Calculated properties

Compound, Space group, Case, Theory, Remark, E_vac − E_VBM [eV]
SrScCuTe3, P21/m, "(010) surface, 4.2 Å film", DFT-PBEsol, -, 5.23
BiSbSeTe2, R-3m, "sheet, 3 layers", r2SCAN+D4, doubtful, 5.06
Pb₂AuI₇ (100), "P1̄, no. 2", 8.6-Å-thick slab, PBEsol+D3(BJ), -, 5.71
RbKCdO₂ (110), "I4mm, no. 107", 11.3-Å-thick slab, DFT-HSE06, -, 4.80
KNaZnSe₂, -, "slab cut parallel to the (001) plane, roughly 8 angstroms thick, using the ordered phase's crystallographic axes, outermost selenium atoms replaced by oxygen", DFT-PBEsol, -, 3.96
AcZnAsO (101), "P4/nmm, no. 129", 7.6-Å-thick slab, BEEF-vdW, -, 2.90
LiO (110), "Pnma, no. 62", 7.9-Å-thick slab, DFT (LDA), -, 4.77
orthorhombic BaCu₂Se₂ (010), -, 8.3-Å-thick slab, DFT-r2SCAN, -, 3.74
Tl₅BiSe₄ (110), "C2/m, no. 12", 8.3-Å-thick slab, DFT-HSE06, -, 5.00
Cs₂BaSn₂S₄ (010), "C2/m, no. 12", 8.3-Å-thick slab, DFT-r2SCAN, -, 3.54
MgY₂F₈ (010), "C2/m, no. 12", 10.5-Å-thick slab, DFT-PBEsol, -, 8.33
In₃Ga₃STe₅, "Cm, no. 8", "2D slab, 1-layer-thick film", SOGGA, doubtful, 5.11
Ca4PbTe5, I4/mmm, "(110) surface, 9.5 Å film", DFT (LDA), -, 4.91
CsAlSe₂ (001), "C2/c, no. 15", 11.1-Å-thick slab, DFT-PBEsol, -, 5.20
MgHg2SeTe2, Cm, "(010) surface, 9.0 Å film", DFT-PBEsol, -, 5.39
ordered HfSTe₀.₇₅Se₀.₂₅, -, 2D slab, DFT-HSE06, -, 5.44
Ag₂TlAsS₄ (100), "I222, no. 23", 10.0-Å-thick slab, DFT-r2SCAN, "doubtful: the cells may differ in a second way, such as a distortion that only some of them made, so their differences needn't come from the stated change", 5.37
Ca₂ZrO₄ (010), "Pbam, no. 55", 9.8-Å-thick slab, SCAN+rVV10, -, 5.26
ordered Cd₀.₅Hg₀.₅Te (110), "I4̄2d, no. 122", 11.5-Å-thick slab, DFT-PBEsol, -, 5.03
ScOI, -, "Br substituting for I (2-fold site) in a sheet, 25% Br", vdW-DF-cx, doubtful, 5.92
ordered GaAs₀.₄Sb₀.₆ (100), "I4̄m2, no. 119", 8.4-Å-thick slab, DFT-HSE06, -, 4.92
AsSeCl, P3m1, "sheet, 2 layers", PBEsol+D3(BJ)+SOC, doubtful, 4.61
NaICl₂ (101̄0), "P6₃/mmc, no. 194", 7.6-Å-thick slab, DFT-r2SCAN, -, 6.32
BaZnO₂ (100), "Pna2₁, no. 33", 12.6-Å-thick slab, DFT-HSE06, -, 3.66
Cd5ZnSe6, P31m, "(10-10) surface, 12.8 Å film", EV93, -, 5.45
NaBeP, P4/nmm, "(100) surface, 5.6 Å film", DFT-HSE06, -, 4.18
ZnBi₂O₆ (101̄1), "P3̄1m, no. 162", 9.7-Å-thick slab, DFT-r2SCAN, -, 7.60
CsAuSe₂S (001), "C2/c, no. 15", 14.1-Å-thick slab, DFT-HSE06, -, 5.43
ordered Sc₀.₄In₀.₆N (112̄0), "R3m, no. 160", 5.2-Å-thick slab, r2SCAN+D3(BJ)-ATM+SOC, -, 4.54
ordered BeSn₀.₅Ge₀.₅P₂ (100), "I4̄, no. 82", 10.5-Å-thick slab, vdW-DF2, "doubtful: the cells may differ in a second way, such as a distortion that only some of them made, so their differences needn't come from the stated change", 5.35
CuGeSiP₃, -, "slab cut parallel to the (010) plane, roughly 8 angstroms thick, using the ordered phase's crystallographic axes, outermost phosphorus atoms replaced by arsenic", vdW-DF3-opt1, -, 5.15
perovskite CaFeO₃ (100), "Pnma, no. 62", 5.3-Å-thick slab, DFT-r2SCAN, -, 6.08